gaseous In(CF3)2, name: bis(trifluoromethyl)indium by binary-encounter-Bethe (BEB) theory on G0W0 levels//ωB97X-D3(BJ) (remark: not checked against measurements) → Maxwellian-averaged ionization rate coefficient at an electron temperature of 2 eV 1.8e-16 m³/s, Maxwellian-averaged ionization rate coefficient at an electron temperature of 3 eV 1.4e-15 m³/s, Maxwellian-averaged ionization rate coefficient at an electron temperature of 5 eV 1e-14 m³/s, Maxwellian-averaged ionization rate coefficient at an electron temperature of 10 eV 6.7e-14 m³/s
gaseous NiF(iPr-amd), name: (N,N'-diisopropylacetamidinato)fluoronickel by binary-encounter-Bethe (BEB) theory on G0W0 levels//ωB97X-D3(BJ) (remark: not checked against measurements) → Maxwellian-averaged ionization rate coefficient at an electron temperature of 2 eV 6.1e-16 m³/s, Maxwellian-averaged ionization rate coefficient at an electron temperature of 3 eV 4.9e-15 m³/s, Maxwellian-averaged ionization rate coefficient at an electron temperature of 5 eV 3.3e-14 m³/s, Maxwellian-averaged ionization rate coefficient at an electron temperature of 10 eV 1.8e-13 m³/s
gaseous MoCl(NMe2), name: chloro(dimethylamido)molybdenum by binary-encounter-Bethe (BEB) theory on G0W0 levels//ωB97X-D3(BJ) (remark: not checked against measurements) → Maxwellian-averaged ionization rate coefficient at an electron temperature of 2 eV 9.7e-16 m³/s, Maxwellian-averaged ionization rate coefficient at an electron temperature of 3 eV 6.1e-15 m³/s, Maxwellian-averaged ionization rate coefficient at an electron temperature of 5 eV 3.3e-14 m³/s, Maxwellian-averaged ionization rate coefficient at an electron temperature of 10 eV 1.5e-13 m³/s
gaseous Ru(acac)(cod), name: (acetylacetonato)(1,5-cyclooctadiene)ruthenium by binary-encounter-Bethe (BEB) theory on G0W0 levels//ωB97X-D3(BJ) (remark: not checked against measurements) → Maxwellian-averaged ionization rate coefficient at an electron temperature of 2 eV 2.2e-15 m³/s, Maxwellian-averaged ionization rate coefficient at an electron temperature of 3 eV 1.4e-14 m³/s, Maxwellian-averaged ionization rate coefficient at an electron temperature of 5 eV 7.4e-14 m³/s, Maxwellian-averaged ionization rate coefficient at an electron temperature of 10 eV 3.4e-13 m³/s
gaseous MgCp2(OH2), name: aquabis(cyclopentadienyl)magnesium by binary-encounter-Bethe (BEB) theory on Hartree-Fock orbitals with an ωB97M-V threshold (remark: not checked against measurements) → Maxwellian-averaged ionization rate coefficient at an electron temperature of 2 eV 1.8e-15 m³/s, Maxwellian-averaged ionization rate coefficient at an electron temperature of 3 eV 1e-14 m³/s, Maxwellian-averaged ionization rate coefficient at an electron temperature of 5 eV 4.9e-14 m³/s, Maxwellian-averaged ionization rate coefficient at an electron temperature of 10 eV 2.1e-13 m³/s
gaseous BH(OH2), name: aquahydridoboron by binary-encounter-Bethe (BEB) theory on G0W0 levels//ωB97X-D3(BJ) (remark: not checked against measurements; a structure keeps a stray imaginary mode) → Maxwellian-averaged ionization rate coefficient at an electron temperature of 2 eV 1e-15 m³/s, Maxwellian-averaged ionization rate coefficient at an electron temperature of 3 eV 4.5e-15 m³/s, Maxwellian-averaged ionization rate coefficient at an electron temperature of 5 eV 1.7e-14 m³/s, Maxwellian-averaged ionization rate coefficient at an electron temperature of 10 eV 5.9e-14 m³/s
gaseous CuI2, name: copper diiodide by binary-encounter-Bethe (BEB) theory on G0W0 levels//ωB97X-D3(BJ) (remark: not checked against measurements) → Maxwellian-averaged ionization rate coefficient at an electron temperature of 2 eV 6.9e-16 m³/s, Maxwellian-averaged ionization rate coefficient at an electron temperature of 3 eV 4.9e-15 m³/s, Maxwellian-averaged ionization rate coefficient at an electron temperature of 5 eV 2.7e-14 m³/s, Maxwellian-averaged ionization rate coefficient at an electron temperature of 10 eV 1.2e-13 m³/s
gaseous AlH2(OSiMe3), name: dihydrido(trimethylsiloxo)aluminium by binary-encounter-Bethe (BEB) theory on G0W0 levels//ωB97X-D3(BJ) (remark: not checked against measurements) → Maxwellian-averaged ionization rate coefficient at an electron temperature of 2 eV 3.3e-16 m³/s, Maxwellian-averaged ionization rate coefficient at an electron temperature of 3 eV 3.2e-15 m³/s, Maxwellian-averaged ionization rate coefficient at an electron temperature of 5 eV 2.3e-14 m³/s, Maxwellian-averaged ionization rate coefficient at an electron temperature of 10 eV 1.3e-13 m³/s
gaseous Sn(CH2tBu)Cl3, name: trichloro(neopentyl)tin by binary-encounter-Bethe (BEB) theory on G0W0 levels//ωB97X-D3(BJ) (remark: not checked against measurements) → Maxwellian-averaged ionization rate coefficient at an electron temperature of 2 eV 4.4e-16 m³/s, Maxwellian-averaged ionization rate coefficient at an electron temperature of 3 eV 4.5e-15 m³/s, Maxwellian-averaged ionization rate coefficient at an electron temperature of 5 eV 3.4e-14 m³/s, Maxwellian-averaged ionization rate coefficient at an electron temperature of 10 eV 1.9e-13 m³/s
gaseous SbH2F, name: fluorodihydridoantimony by binary-encounter-Bethe (BEB) theory on G0W0 levels//ωB97X-D3(BJ) (remark: not checked against measurements) → Maxwellian-averaged ionization rate coefficient at an electron temperature of 2 eV 1.5e-16 m³/s, Maxwellian-averaged ionization rate coefficient at an electron temperature of 3 eV 1.3e-15 m³/s, Maxwellian-averaged ionization rate coefficient at an electron temperature of 5 eV 8.4e-15 m³/s, Maxwellian-averaged ionization rate coefficient at an electron temperature of 10 eV 4.3e-14 m³/s
gaseous Ta(NMe2)5, name: pentakis(dimethylamido)tantalum (PDMAT) by binary-encounter-Bethe (BEB) theory on G0W0 levels//ωB97X-D3(BJ) (remark: not checked against measurements) → Maxwellian-averaged ionization rate coefficient at an electron temperature of 2 eV 2.5e-15 m³/s, Maxwellian-averaged ionization rate coefficient at an electron temperature of 3 eV 1.5e-14 m³/s, Maxwellian-averaged ionization rate coefficient at an electron temperature of 5 eV 8.1e-14 m³/s, Maxwellian-averaged ionization rate coefficient at an electron temperature of 10 eV 3.8e-13 m³/s
gaseous TiCpMe2, name: (cyclopentadienyl)dimethyltitanium by binary-encounter-Bethe (BEB) theory on G0W0 levels//ωB97X-D3(BJ) (remark: not checked against measurements) → Maxwellian-averaged ionization rate coefficient at an electron temperature of 2 eV 1e-15 m³/s, Maxwellian-averaged ionization rate coefficient at an electron temperature of 3 eV 6.7e-15 m³/s, Maxwellian-averaged ionization rate coefficient at an electron temperature of 5 eV 3.8e-14 m³/s, Maxwellian-averaged ionization rate coefficient at an electron temperature of 10 eV 1.8e-13 m³/s
gaseous AgCp, name: (cyclopentadienyl)silver by binary-encounter-Bethe (BEB) theory on G0W0 levels//ωB97X-D3(BJ) (remark: not checked against measurements) → Maxwellian-averaged ionization rate coefficient at an electron temperature of 2 eV 1.4e-15 m³/s, Maxwellian-averaged ionization rate coefficient at an electron temperature of 3 eV 7.7e-15 m³/s, Maxwellian-averaged ionization rate coefficient at an electron temperature of 5 eV 3.7e-14 m³/s, Maxwellian-averaged ionization rate coefficient at an electron temperature of 10 eV 1.5e-13 m³/s
gaseous Nb(CF3)Cl4, name: tetrachloro(trifluoromethyl)niobium by binary-encounter-Bethe (BEB) theory on G0W0 levels//ωB97X-D3(BJ) (remark: not checked against measurements) → Maxwellian-averaged ionization rate coefficient at an electron temperature of 2 eV 2.7e-16 m³/s, Maxwellian-averaged ionization rate coefficient at an electron temperature of 3 eV 2.9e-15 m³/s, Maxwellian-averaged ionization rate coefficient at an electron temperature of 5 eV 2.3e-14 m³/s, Maxwellian-averaged ionization rate coefficient at an electron temperature of 10 eV 1.4e-13 m³/s
gaseous NiO, name: nickel monoxide by binary-encounter-Bethe (BEB) theory on Hartree-Fock orbitals with an ωB97M-V threshold (remark: not checked against measurements; its ionization threshold is unsure) → Maxwellian-averaged ionization rate coefficient at an electron temperature of 2 eV 2.4e-16 m³/s, Maxwellian-averaged ionization rate coefficient at an electron temperature of 3 eV 1.6e-15 m³/s, Maxwellian-averaged ionization rate coefficient at an electron temperature of 5 eV 9e-15 m³/s, Maxwellian-averaged ionization rate coefficient at an electron temperature of 10 eV 4e-14 m³/s
gaseous MoO2S, name: dioxosulfidomolybdenum by binary-encounter-Bethe (BEB) theory on G0W0 levels//ωB97X-D3(BJ) (remark: not checked against measurements) → Maxwellian-averaged ionization rate coefficient at an electron temperature of 2 eV 3.3e-16 m³/s, Maxwellian-averaged ionization rate coefficient at an electron temperature of 3 eV 2.7e-15 m³/s, Maxwellian-averaged ionization rate coefficient at an electron temperature of 5 eV 1.7e-14 m³/s, Maxwellian-averaged ionization rate coefficient at an electron temperature of 10 eV 8.4e-14 m³/s
gaseous TeH(NHtBu), name: (tert-butylamido)hydridotellurium by binary-encounter-Bethe (BEB) theory on Hartree-Fock orbitals with an ωB97M-V threshold (remark: not checked against measurements) → Maxwellian-averaged ionization rate coefficient at an electron temperature of 2 eV 7.8e-16 m³/s, Maxwellian-averaged ionization rate coefficient at an electron temperature of 3 eV 5e-15 m³/s, Maxwellian-averaged ionization rate coefficient at an electron temperature of 5 eV 2.8e-14 m³/s, Maxwellian-averaged ionization rate coefficient at an electron temperature of 10 eV 1.3e-13 m³/s
gaseous Cr(acac)2, name: bis(acetylacetonato)chromium by binary-encounter-Bethe (BEB) theory on G0W0 levels//ωB97X-D3(BJ) (remark: not checked against measurements) → Maxwellian-averaged ionization rate coefficient at an electron temperature of 2 eV 1.2e-15 m³/s, Maxwellian-averaged ionization rate coefficient at an electron temperature of 3 eV 8e-15 m³/s, Maxwellian-averaged ionization rate coefficient at an electron temperature of 5 eV 4.8e-14 m³/s, Maxwellian-averaged ionization rate coefficient at an electron temperature of 10 eV 2.4e-13 m³/s
gaseous AlBr3, name: aluminium tribromide by binary-encounter-Bethe (BEB) theory on G0W0 levels//ωB97X-D3(BJ) (remark: not checked against measurements) → Maxwellian-averaged ionization rate coefficient at an electron temperature of 2 eV 3.9e-16 m³/s, Maxwellian-averaged ionization rate coefficient at an electron temperature of 3 eV 3.6e-15 m³/s, Maxwellian-averaged ionization rate coefficient at an electron temperature of 5 eV 2.4e-14 m³/s, Maxwellian-averaged ionization rate coefficient at an electron temperature of 10 eV 1.2e-13 m³/s
gaseous SiMe(OH)2, name: dihydroxo(methyl)silicon by binary-encounter-Bethe (BEB) theory on G0W0 levels//ωB97X-D3(BJ) (remark: not checked against measurements) → Maxwellian-averaged ionization rate coefficient at an electron temperature of 2 eV 3.3e-16 m³/s, Maxwellian-averaged ionization rate coefficient at an electron temperature of 3 eV 2.2e-15 m³/s, Maxwellian-averaged ionization rate coefficient at an electron temperature of 5 eV 1.3e-14 m³/s, Maxwellian-averaged ionization rate coefficient at an electron temperature of 10 eV 6.9e-14 m³/s
gaseous HfF(NH2), name: amidofluorohafnium by binary-encounter-Bethe (BEB) theory on G0W0 levels//ωB97X-D3(BJ) (remark: not checked against measurements; the spin-orbit correction may lower a closed shell slightly too much) → Maxwellian-averaged ionization rate coefficient at an electron temperature of 2 eV 1.4e-15 m³/s, Maxwellian-averaged ionization rate coefficient at an electron temperature of 3 eV 6.2e-15 m³/s, Maxwellian-averaged ionization rate coefficient at an electron temperature of 5 eV 2.5e-14 m³/s, Maxwellian-averaged ionization rate coefficient at an electron temperature of 10 eV 8.8e-14 m³/s
gaseous WO(NH2), name: amidooxotungsten by binary-encounter-Bethe (BEB) theory on G0W0 levels//ωB97X-D3(BJ) (remark: not checked against measurements) → Maxwellian-averaged ionization rate coefficient at an electron temperature of 2 eV 5.7e-16 m³/s, Maxwellian-averaged ionization rate coefficient at an electron temperature of 3 eV 3.6e-15 m³/s, Maxwellian-averaged ionization rate coefficient at an electron temperature of 5 eV 1.9e-14 m³/s, Maxwellian-averaged ionization rate coefficient at an electron temperature of 10 eV 8.1e-14 m³/s
gaseous SeMe(NHtBu), name: (tert-butylamido)(methyl)selenium by binary-encounter-Bethe (BEB) theory on Hartree-Fock orbitals with an ωB97M-V threshold (remark: not checked against measurements) → Maxwellian-averaged ionization rate coefficient at an electron temperature of 2 eV 7.5e-16 m³/s, Maxwellian-averaged ionization rate coefficient at an electron temperature of 3 eV 4.9e-15 m³/s, Maxwellian-averaged ionization rate coefficient at an electron temperature of 5 eV 2.8e-14 m³/s, Maxwellian-averaged ionization rate coefficient at an electron temperature of 10 eV 1.4e-13 m³/s
gaseous CH2tBu, name: neopentyl radical by binary-encounter-Bethe (BEB) theory on G0W0 levels//ωB97X-D3(BJ) (remark: not checked against measurements) → Maxwellian-averaged ionization rate coefficient at an electron temperature of 2 eV 3.2e-16 m³/s, Maxwellian-averaged ionization rate coefficient at an electron temperature of 3 eV 2.6e-15 m³/s, Maxwellian-averaged ionization rate coefficient at an electron temperature of 5 eV 1.8e-14 m³/s, Maxwellian-averaged ionization rate coefficient at an electron temperature of 10 eV 9.9e-14 m³/s